Computed values

r²SCAN predicts that CeHf7O16 (P-1, triclinic) has an elastic modulus c24 of 14.3 GPa, an elastic modulus c25 of 1.9 GPa, an elastic modulus c26 of 16.9 GPa, an elastic modulus c34 of 1.8 GPa, an elastic modulus c35 of -7.2 GPa and an elastic modulus c36 of 29.7 GPa.

r²SCAN predicts that NaBaAlF6 (Pna21, orthorhombic) has an Eg (r2SCAN, no SOC) of 8.11 eV.

r²SCAN+rVV10 gives Si(NH3)2F4·2NH3 (Cmce, orthorhombic) an elastic modulus c11 of 42.0 GPa, an elastic modulus c12 of 25.3 GPa, an elastic modulus c13 of 12.6 GPa, an elastic modulus c22 of 33.0 GPa, an elastic modulus c23 of 14.3 GPa and an elastic modulus c33 of 23.8 GPa.

r²SCAN+rVV10 gives C32H20Cl4Cu2N2O8 (C2/m, monoclinic) a minimum hydrogen–carbon bond distance d_min of 1.08 Å, a minimum carbon–oxygen bond distance d_min of 1.26 Å, a minimum nitrogen–carbon bond distance d_min of 1.33 Å, a distance between nearest carbon atoms of 1.39 Å, a minimum carbon–chlorine bond distance d_min of 1.74 Å and a minimum copper–oxygen bond distance d_min of 1.96 Å.

r²SCAN gives Ra2LaSbO6 (Fm-3m, cubic) a calculated band gap of 4.62 eV.

r²SCAN predicts that LaCuSnS3 (P21/m, monoclinic) has a centroid of the occupied Sn 5s PDOS (E_VBM = 0) of -5.59 eV, a number of electrons in occupied 5p states per Sn atom of 1.6, a number of electrons in occupied 3p states per S atom of 4.7 and a centroid of the occupied S 3p PDOS (E_VBM = 0) of -3.24 eV.

r²SCAN gives Mn2Pd9As (P4/mmm, tetragonal) a minimum manganese–palladium bond distance d_min of 2.74 Å, a minimum palladium–arsenic bond distance d_min of 2.76 Å and a distance between nearest palladium atoms of 2.76 Å.

r²SCAN+rVV10 predicts that KAlTe2 (C2/c, monoclinic) has a centroid of the occupied Te 5p PDOS (E_VBM = 0) of -1.66 eV.

r²SCAN gives C7H6N2O2S (Pna21, orthorhombic) an Eg (r2SCAN, no SOC) of 1.57 eV.

r²SCAN gives La2Pd6GeB (R-3m, rhombohedral) a bulk elastic modulus of 123 GPa.

r²SCAN predicts that Y2Ni16Ga (R3m, rhombohedral) has a magnetization of 0.32 T and a P(EF) of -63 %.

r²SCAN predicts that Nb4Co2In5 (P2/m, monoclinic) has a magnetization M of 0.00 μB per atom.

r²SCAN predicts that SrY2GeN4 (Cmcm, orthorhombic) has a B/G of 1.56, a longitudinal wave speed cL of 6.76 km s⁻¹, a sound velocity vT (shear mode) of 3.97 km s⁻¹, a mean sound speed of 4.40 km s⁻¹, a Debye temperature of 533 K and a minimum phonon thermal conductivity of 1.4 W/m·K.

r²SCAN+U+rVV10 shifted to the HSE06 gap gives BaMoCl6 (R-3) a calculated offset of the absorption onset above the band gap of 0.35 eV, an optical absorption edge at 10 μm⁻¹ (direct transitions only) of 2.56 eV, an α_dir(589 nm) of 0.30 per μm and a photovoltaic efficiency limit of a 0.5 μm film from direct optical transitions of 19.8 %.

r²SCAN predicts that SrIr4Ga2Ge4 (I-42m) has an electron effective mass mn* (density of states) of 2.2 m_e, a conduction-band effective DOS at room temperature of 8.3e+19 cm^-3, a splitting between the lowest and second-lowest conduction bands of 0.00 eV, an effective mass (holes) of 0.35 m_e, a DOS effective mass m*_DOS (holes) of 0.56 m_e and an effective DOS Nv (T = 300 K) of 1e+19 cm^-3.

r²SCAN predicts that Ti5Te4 (I4/m, tetragonal) has a mean net atomic charge of Ti from Bader analysis of 0.98 e and a mean net atomic charge of Te from Bader analysis of -1.22 e.

r²SCAN gives La2Au3Al4Sn (P-4m2, tetragonal) an elastic modulus c11 of 154 GPa, an elastic modulus c12 of 52.6 GPa, an elastic modulus c13 of 77.1 GPa, an elastic modulus c33 of 142 GPa, an elastic modulus c44 of 46.2 GPa and an elastic modulus c66 of 39.1 GPa.

r²SCAN gives Y(SeO3)F (P21/m, monoclinic) an energy above the ground-state hull of 11 meV/atom, a cohesive energy per atom of 5.25 eV per atom and a D_calc of 3.88 g cm⁻³.

r²SCAN+rVV10 gives Y6SiP2Te3 (C2/m, monoclinic) a Si-site Vzz of 0.27 ×10²¹ V/m², a ηQ(Si) of 0.52, a P-site Vzz of -0.30 ×10²¹ V/m² and a ηQ(P) of 0.96.

r²SCAN+rVV10 predicts that BaLa2Te3 (Immm, orthorhombic) has an average interband ε₂ between 800 and 2500 nm of 4.3.

r²SCAN predicts that YRh2Ga2 (P4/nmm, tetragonal) has a Re εr at 633 nm wavelength of -3.2 and an absorptive part ε2 of the complex permittivity for 633 nm light of 16.

r²SCAN+rVV10 gives C6H9NO3 (Pca21) a mean atoms-in-molecules (AIM) basin volume for C of 7.0 Å3, a mean atoms-in-molecules (AIM) basin volume for H of 6.2 Å3, a mean atoms-in-molecules (AIM) basin volume for O of 17.0 Å3 and a mean atoms-in-molecules (AIM) basin volume for N of 13.8 Å3.

r²SCAN gives MgAgAl (Pnma, orthorhombic) an elastic modulus c11 of 65.6 GPa, an elastic modulus c12 of 70.6 GPa, an elastic modulus c13 of 58.6 GPa, an elastic modulus c22 of 121 GPa, an elastic modulus c23 of 51.8 GPa and an elastic modulus c33 of 129 GPa.

r²SCAN + SOC predicts that CdIn4As4S (R3m) has an energy separation of the spin-split valence bands of 0.00 meV, a spin-orbit-induced spin splitting in the conduction band of 2 meV and a conduction band spin splitting parameter αc of 0.72 eV Å.